Computed values

We ran PBEsol on the (10-10) surface of Y3AsS2 (P-3m1) (6.8 Å film) and found that its surface energy is 1.37 J m-2.
We ran r2SCAN+rVV10 on a neutral Se vacancy (site 1 of 4) in TaNb2MoSe8 (Pmm2) (24-atom cell) and found that its average outward movement of the atoms coordinating the defect site is 0.228 Å and its displacement d_max of the most displaced host atom is 0.461 Å.
When Ga2 Ge1 La1 Si1 (P3m1, No. 156) is calculated with PBEsol, the density of states within about 0.4 eV of the Fermi energy is 0.363 states/eV per atom and the energy of mixing ΔE_mix (reference states: LaGa₂Ge₂ and LaGa₂Si₂, both in space group P3̄m1) is -0.473 meV per atom.
We ran HSE06 on a (001) slab of Ge1 Ni3 Si2 (film thickness ca. 8 Å, Miller indices {101} in the underlying tetragonal lattice, Pd substitution at the outermost Ni positions) and found that its density of states within about 0.2 eV of the Fermi energy is 0.346 states/eV per atom.
When Br1 Cl5 Rb2 Ru1 (I4mm, No. 107) is calculated with SevenNet-0 (machine-learned potential), the lowest optical phonon frequency at Γ (imaginary shown as negative) is 19.09 1/cm.
When a neutral vacant Pt site (VPt) (site 5 of 5) in Bi1 Mg3 Pt12 (P4/mmm, No. 123) (relative to the pure elements, supercell of 32 atoms) is calculated with BLYP (remark: doubtful: it includes the strain energy of another functional's geometry), the ΔE_f is -0.38 eV.
When a (100)-oriented Au2 Pb1 Y2 surface (P4₂/mnm, No. 136) (7.9 Å thick film) is calculated with PBEsol, the density of states within about 0.4 eV of the Fermi energy is 0.648 states/eV per atom.
We ran r2SCAN-L on Ge4 Hf2 Mn3 (Fmmm, No. 69) and found that its theoretical band gap is 0.00 eV.
When Cs1 Hg1 Li1 Se2 (I4̄m2, No. 119) is calculated with PET-OMAD-S (machine-learned potential), the bulk modulus K is 23 GPa.
When a (110)-oriented Nb3 Ti3 Zr1 surface (P2₁/m, No. 11) (7.7 Å thick film) is calculated with r2SCAN, the surface energy is 2.06 J m-2.
We ran r2SCAN+rVV10 on the neutral N self-interstitial (Nᵢ) in CrN₂ (chromium dinitride) (P6̄m2, No. 187) (in the nitrogen-rich limit, using a cell of 36 atoms) and found that its ΔE_f is 7.53 eV.
We ran HSE06+D3(BJ) on a neutral vacant S site (VS) (site 6 of 10) in Mo4 S10 Ta1 (Cm, No. 8) (30 atoms/cell) and found that its density of states within about 0.4 eV of the Fermi energy is 0.185 states/eV per atom.
When Al substituting for Si in NaInSi2O6 (C2/c) (1 in 8) is calculated with PET-OMat-S (machine-learned potential), the substitution energy E_sub is 1.52 eV.
When a (010)-oriented Ge1 Pd3 surface (Pnma, No. 62) (3.9 Å thick film) is calculated with HISS, the E_vac − E_F is 4.46 eV.
When a F substitutional on O (FO) (site 3 of 3) in Cr1 La2 O6 (C2/c, No. 15) (on 1 of 24 sublattice sites) is calculated with SOGGA, the theoretical energy gap between occupied and unoccupied states is 0.000 eV.
When a (110)-oriented Ag1 Zn2 Zr1 surface (Fm3̄m, No. 225) (4.5 Å thick film) is calculated with r2SCAN, the mean distance to the closest neighbouring atom is 2.776 Å, the slab thickness between the outermost nuclei is 3.076 Å and the minimum interatomic distance is 2.740 Å.
When a Ga substitutional on Al (GaAl) in Fe₃Al (triiron aluminide) (I4/mmm, No. 139) (on 1 of 8 sublattice sites) is calculated with HSE06 (remark: doubtful: the cells may be in different spin or electronic states, so their differences needn't come from the stated change), the density of states within about 0.4 eV of the Fermi energy is 0.371 states/eV per atom, the DOS spin polarization near E_F is -35.03 %, the total spin magnetic moment of the cell is 64.8 μB and the largest local magnetic moment (spin contribution) is 2.925 μB.
When a neutral Zr interstitial in Hf2Zr2S3Se5 (P1) (48-atom cell, from the pure elements) is calculated with optB88-vdW (remark: doubtful: it includes the strain energy of another functional's geometry), the ΔE_f is -1.64 eV.
When an As substitutional on Sn (AsSn) (site 6 of 7) in Ge2 Si5 Sn7 (Imm2, No. 44) (on 1 of 14 sublattice sites) is calculated with r2SCAN, the lattice parameter along the a axis is 4.236 Å, the cell length b is 4.257 Å, the lattice constant c is 42.08 Å, the average distance from the dopant site to its 4 nearest neighbors is 2.586 Å and the volume change per atom is -1.262 %.
When PdNiCu2 (R-3m) is calculated with HSEsol, the theoretical band gap is 0.00 eV.
We ran r2SCAN+D3(BJ) on the (100) surface plane of Ag₂S (silver sulphide) (P2₁2₁2₁, No. 19) (8.8 Å thick film) (remark: doubtful: it includes the strain energy of another functional's geometry) and found that its surface energy is 0.50 J m-2.
We ran HISS+SOC on a 2D sheet of Ga1 In1 Se1 Te1 (P6₃mc, No. 186) (1 monolayer) and found that its theoretical band gap is 2.59 eV.
When a neutral vacant Bi site (VBi) (site 2 of 2) in Bi3 La6 Sb1 Te2 (C2/m, No. 12) (relative to the pure elements, supercell of 36 atoms) is calculated with PBEsol (remark: doubtful: it relaxed to a cell whose proportions differ from the given one's by over 8%), the ΔE_f is 3.24 eV.
When a Pt substitutional on Rh (PtRh) in Mn1 Rh2 Sc1 (P4/mmm, No. 123) (on 1 of 16 sublattice sites) is calculated with SevenNet-0 (machine-learned potential), the substitution energy E_sub is -0.29 eV.